DFT results

fluorinated monoclinic HfO2(-111), with 18.3 F per nm², surface Hf atom (bonded to 7 O and F; 5.5 Å below the adsorbate-free surface's top heavy atom) beside intact adsorbed HfI4, coverage 0.76 per nm²; r²SCAN on r²SCAN+rVV10 geometries (remark: the surface is metastable, as it has a lower form; at best metastable, as a reacted form is lower; a bond of the surface opens); Hf Bader charge (ground state) 2.66 e; Q_Bader of Hf (final state, incl. core-hole charge) 2.82 e